Calculated properties

crystal & space group & system & lab value & functional & remark & result \\
\hline
Co$_2$GaAl & - & thin (110)-oriented layer, thickness ≈ 8 Å, Mn substituted for the outermost Al & - & PBEsol & - & WF 4.89 eV \\
CeRu2P2 & I4/mmm & - & - & HSE06 & doubtful: it includes the strain energy of another functional's geometry & formation energy -1.25 eV/atom \\
Ti$_3$TaMn$_2$ & - & thin (101)-oriented layer, about 11 Å thick, orientation given in the ordered crystal's axes, with rhenium in place of the outermost manganese & - & LDA & - & WF 3.78 eV \\
Ta$_4$SeS$_7$ & Pm & - & - & vdW-DF-cx & doubtful: the cells may differ in a second way, such as a distortion that only some of them made, so their differences needn't come from the stated change & mean density of states in a window of roughly ±0.4 eV centred on E$_F$ 0.513 states/eV per atom \\
Fe$_6$Al$_2$B & P$\bar{6}$2m & V$_{Fe}^{0}$ (14-fold site), pure-element reservoirs, 27-atom supercell & - & PET-OMat-S (machine-learned potential) & - & ΔE$_f$ 2.05 eV \\
monoclinic As$_2$Te$_3$ & - & Zn$_{As}$ (6-fold site), site fraction 1/12 & undoped As2Te3 (C2/m): band gap = 1.0 eV (298 K) & TASK & - & computed largest eigenvalue gap in the neighborhood of the Fermi level 0.809 eV; computed HOMO-LUMO gap 0.000 eV \\
TiMo$_4$S$_8$Se$_2$ & - & Ti$_{Mo}^{0}$ (site 2 of 4) in a sheet, supercell of 30 atoms & - & r²SCAN & doubtful & WF 5.64 eV \\
HfPt$_9$Sn$_2$ & P4/mmm & V$_{Pt}^{0}$ (site 3 of 4), supercell of 24 atoms & - & mBEEF & doubtful: the average over energy may be far from the value at the Fermi level itself, and can even change the other way & mean density of states in a window of roughly ±0.4 eV centred on E$_F$ 0.345 states/eV per atom \\
AgCu$_2$Al & P4mm & V$_{Cu}^{0}$ (9-fold site), pure-element reservoirs, 32-atom supercell & - & LDA & doubtful: it includes the strain energy of another functional's geometry & ΔE$_f$ 1.17 eV \\
MgCoCuO$_3$ & Pmn2$_1$ & - & - & PBEsol & doubtful & spin polarization near E$_F$ -48.03 % \\
Ag$_2$CdGeSe$_3$Te & Cm & - & - & HISS & - & conduction-band effective mass 0.12 m_0 \\
PdNiF2 & R-3m & (11-20) surface, 8.6 Å film & - & BLYP & - & computed energy gap 0.00 eV \\
AgCu & Cmmm & (001) slab, 12.4 Å thin film & - & PBEsol & - & E$_{surf}$ 1.44 J m⁻² \\
In6AlSb7 & I-4m2 & neutral Sb vacancy (site 2 of 4), 28-atom cell, from the pure elements & - & AM05 & doubtful: it includes the strain energy of another functional's geometry & ΔE$_f$ 2.05 eV \\
Hf$_2$ZrIrAu$_2$Al$_3$ & Amm2 & Hf$_{Al}^{0}$ (site 2 of 2), pure-element reservoirs, 36-atom supercell & - & rev-vdW-DF2 & doubtful: it includes the strain energy of another functional's geometry & ΔE$_f$ 1.12 eV \\
PbSe & P-3m1 & neutral Pb vacancy, 36-atom cell, Pb-rich & - & rSCAN & doubtful & ΔE$_f$ 1.53 eV \\
SnHgS$_2$ & P$\bar{3}$m1 & (11$\bar{2}$0) slab, 9.1 Å thin film & - & r²SCAN & - & VBM depth below vacuum 5.35 eV \\
InGaTe$_3$ & Cc & - & - & HSE12s & - & computed energy gap 1.40 eV \\
MnTe & F$\bar{4}$3m & - & MnTe (hexagonal, P63/mmc): longitudinal speed of sound = 3.42 km/s (82 K, in 40 kOe magnetic field), transverse speed of sound = 1.73 km/s (321 K, in 40 kOe magnetic field), Debye temperature = 160 K & PBEsol & - & longitudinal wave speed c$_L$ in a polycrystal 3.123 km s⁻¹; polycrystalline shear wave velocity 1.407 km s⁻¹; Debye temperature Θ$_D$ from the average sound velocity 151.6 K \\
Fe$_5$CoNi$_4$ & - & thin (110)-oriented layer, thickness ≈ 8 Å, indexed as {310} in the underlying tetragonal cell, Mn substituted for the outermost Fe & - & v2-sregTM & - & total magnetic moment per atom 1.93 μ_B/atom \\
YbMn2Ge2 & I4/mmm & (100) surface, 5.8 Å film & - & PBEsol & - & WF 3.89 eV \\
ZrGa2Al3 & C2/c & - & - & HSE06 & - & mean density of states in a window of roughly ±0.4 eV centred on E$_F$ 0.275 states/eV per atom \\
VW$_2$B$_2$ & P4/mbm & Hf$_{V}$, site fraction 1/6 & - & r2SCAN+SOC & - & mean density of states in a window of roughly ±0.4 eV centred on E$_F$ 0.413 states/eV per atom \\
La$_3$Y$_2$Sn$_3$ & P6$_3$/mcm & La$_{Y}^{0}$, pure-element reservoirs, 32-atom supercell & - & SCAN+rVV10 & doubtful: it includes the strain energy of another functional's geometry & ΔE$_f$ 0.07 eV \\